formula; case; theory; remark; energy barrier to diffusion E_diff [eV]
excess chlorine atom in a-Ru80P20; averaged over cells, excluding ZPE; PBEsol on rescaled r2SCAN geometries; "not checked against measurements; a most stable site has a host atom moved to another place, and a lower one may have been missed; a site's energy may be too low, if the glass itself settled; for H in metallic glasses such barriers are mostly above the measured ones; a learned potential made the glass"; 2.44
excess bromine atom in a-TaN; in one cell, at the highest saddle of the easiest endless path, with nearby atoms Ta 2.44, Ta 2.52, Ta 2.57, N 2.63, N 2.63, N 2.67, N 2.73, N 2.74, Ta 2.93, Ta 3.04 Å away, without zero-point energy; RPBE on rescaled r2SCAN geometries; "not checked against measurements; a site's energy may be too low, if the glass itself settled; a most stable site has a host atom moved to another place, and a lower one may have been missed; for H in metallic glasses such barriers are mostly above the measured ones; a learned potential made the glass"; 4.98
excess chlorine atom in a-Ti37Al27C36; averaged over cells, excluding ZPE; DFT (r2SCAN); "not checked against measurements; a site's energy may be too low, if the glass itself settled; a most stable site has a host atom moved to another place, and a lower one may have been missed; the glass itself settled at a site, which makes this unsure; for H in metallic glasses such barriers are mostly above the measured ones; a learned potential made the glass"; 2.69
excess bromine atom in a-TiSi; in one cell, at the highest saddle of the easiest endless path, with nearby atoms Ti 2.40, Ti 2.42, Ti 2.47, Ti 2.68, Ti 3.00 Å away, without zero-point energy; RPBE on rescaled r2SCAN geometries; "not checked against measurements; a site's energy may be too low, if the glass itself settled; a saddle's energy may be too low, if the glass itself settled; a most stable site has a host atom moved to another place, and a lower one may have been missed; for H in metallic glasses such barriers are mostly above the measured ones; a learned potential made the glass"; 3.00
excess fluorine atom in a-Hf41Si11N48; in one cell, at the highest saddle of the easiest endless path, with nearby atoms Hf 2.12, Hf 2.12, Hf 2.20, N 2.40 Å away, without zero-point energy; DFT (r2SCAN); "not checked against measurements; a most stable site has a host atom moved to another place, and a lower one may have been missed; for H in metallic glasses such barriers are mostly above the measured ones; a learned potential made the glass"; 2.43
excess carbon atom in a-Ta75Si25; averaged over cells, excluding ZPE; RPBE on rescaled r2SCAN geometries; "not checked against measurements; the glass itself settled at a site, which makes this unsure; a most stable site has a host atom moved to another place, and a lower one may have been missed; for H in metallic glasses such barriers are mostly above the measured ones; a learned potential made the glass"; 2.47
excess carbon atom in a-Ti35Al15N50; in one cell, at the highest saddle of the easiest endless path, with nearby atoms N 1.41, N 1.41, Ti 2.08, Ti 2.24, Ti 2.51 Å away, without zero-point energy; RPBE on rescaled r2SCAN geometries; "not checked against measurements; the glass itself settled at a saddle, which makes this unsure; a most stable site has a host atom moved to another place, and a lower one may have been missed; for H in metallic glasses such barriers are mostly above the measured ones; a learned potential made the glass"; 3.02
excess chlorine atom in a-Ru37Ta37N26; in one cell, at the highest saddle of the easiest endless path, with nearby atoms Ru 2.23, Ru 2.26, Ta 2.37, Ta 2.40, Ru 2.48, Ta 2.90 Å away, without zero-point energy; DFT (r2SCAN); "not checked against measurements; a most stable site has a host atom moved to another place, and a lower one may have been missed; an unconverged hop may be higher; for H in metallic glasses such barriers are mostly above the measured ones; a learned potential made the glass"; 3.27
excess nitrogen atom in a-Ta50C25N25; in one cell, at the highest saddle of the easiest endless path, with nearby atoms Ta 2.01, C 2.06, Ta 2.09, Ta 2.13 Å away, without zero-point energy; DFT (r2SCAN); "not checked against measurements; a most stable site has a host atom moved to another place, and a lower one may have been missed; exchange with the host's own atoms wasn't searched, and may be easier; for H in metallic glasses such barriers are mostly above the measured ones; a learned potential made the glass"; 3.26
excess chlorine atom in a-Ta4N5; in one cell, at the highest saddle of the easiest endless path, with nearby atoms Ta 2.36, N 2.38, N 2.43, N 2.52, N 2.52, Ta 2.58, Ta 2.63, Ta 2.99 Å away, without zero-point energy; DFT (r2SCAN); "not checked against measurements; a most stable site has a host atom moved to another place, and a lower one may have been missed; for H in metallic glasses such barriers are mostly above the measured ones; a learned potential made the glass"; 4.65